Simulation summary

When YHfNO2 [I212121] is calculated with GGA-PBEsol, the harmonic average of the effective mass of holes over crystal directions is 0.973 mₑ, the Voigt–Reuss–Hill shear modulus is 61.52 GPa, the modulus of elasticity (Hill average) is 167.0 GPa, the Voigt-Reuss-Hill Poisson ratio ν$_{VRH}$ is 0.357, the longitudinal sound velocity v$_{l}$ (polycrystalline) is 5.836 km/s and the speed of sound (shear waves, polycrystal) is 2.752 km/s. We ran PET-OMat-S (machine-learned potential) on CuAl$_{5}$ [P2/m] and found that its compression modulus is 87 GPa. We ran GGA-PBEsol on MgYGaSn [Pmmm] and found that its volume per atom is 21.8 A^3/atom. When CaAl$_{2}$S$_{4}$ [P-42m] is calculated with MS2, the volume per atom is 24.9 A^3/atom. When Nb3C2 [R-3c] is calculated with HSE, the calculated band gap E$_{g}$ is 0.00 eV. We ran r²SCAN on orthorhombic Ba$_{2}$In$_{2}$O$_{5}$ (-1% biaxial strain in the (001) plane) and found that its lowest zone-center optical phonon frequency (negative if imaginary) is 78.21 1/cm, its average ε$_{∞}$ is 4.157 and its isotropically averaged refractive index n(λ → ∞) is 2.039. When ordered Hf$_{0.5}$Ti$_{0.5}$Nb$_{4}$ [Cmmm] (+3% biaxial strain in the (010) plane) is calculated with OFR2, the volume per atom is 18.2 A^3/atom. When Cs$_{2}$La$_{2}$SSe$_{3}$ [P3m1] (+1.5% biaxial strain in the (0001) plane) is calculated with HSE12, the calculated minimum direct energy gap is 3.711 eV. When TaPt$_{2}$Cu [I4/mmm] is calculated with EAM (force field) (remark: doubtful: it relaxed to a cell whose proportions differ from the given one's by over 8%), the lowest zone-center optical phonon frequency (negative if imaginary) is 98.92 1/cm. When Zn$_{2}$MnI$_{6}$ [P-31m] is calculated with HISS, the calculated band gap E$_{g}$ is 3.18 eV. We ran PET-OMat-S (machine-learned potential) on Mg2PbGeN4 [Pmn2_1, orthorhombic] (remark: without LO-TO splitting) and found that its maximum zone-center phonon frequency (no LO-TO splitting) is 672 1/cm. When In$_{2}$GeTe [I-42d] (-1.6% biaxial strain in the (001) plane) is calculated with PET-MAD-S 1.6 (machine-learned potential), the E(ε) − E(0) is 2.899 meV atom⁻¹ and the half-trace of the in-plane stress tensor (compression negative) is -0.899 GPa.